First-principles data

optB88-vdW run on Cd6S4TeSe [Cm, monoclinic] (remark: doubtful: the cell and its end members may not have kept one structure) finished: ΔH_mix relative to Cd3S2Te (C2/m) and Cd3S2Se (C2/m) = 4.644 meV atom⁻¹